DFT results

cotunnite HfO₂, Gd substituting for Hf (Gd(Hf)), 6.25% Gd doping by DFT-PBEsol (remark: doubtful) -> net spin moment of the cell 6.209 μB, largest spin moment on one atom 6.790 μB
Mo₃S₅Se₃Ti (Cm), neutral Se-on-S antisite defect (Se(S)) (site 2 of 5), 24-atom host supercell, chemical potentials taken from the elemental phases by r2SCAN+D3(BJ) -> defect formation energy 0.43 eV
LiNbO3-type O₃TiZn, Bi substituting for Ti (Bi(Ti)), 1-in-8 replacement by DFT-r2SCAN -> lattice constant a 5.136 Å, lattice constant c 13.92 Å, mean distance from the doped site to its 3 nearest neighbours 2.141 Å, change in volume per atom 3.340 %
AgTi₃ (P4/nmm), Cd substituting for Ag (Cd(Ag)), 1-in-8 replacement by r2SCAN+SOC -> density of states within about 0.4 eV of the Fermi level 1.086 states/eV per atom